formula, symmetry, system, theory, remark, isotopic shift Δν in the harmonic approximation (¹⁰B relative to ¹¹B at the B atom of the defect) [1/cm], isotopic shift Δν in the harmonic approximation (³⁰Si relative to ²⁸Si at a site 2.08 Å from the B of the defect) [1/cm]
diamond cubic Si, Fd-3m, "B on Si's site next to Te on Si's site, charge 0, Cs but nearly C3v symmetry, local vibrational mode: the 2nd highest of 2", DFT (r2SCAN), a nearby empty level may soften the modes too much, 24.7, -2.6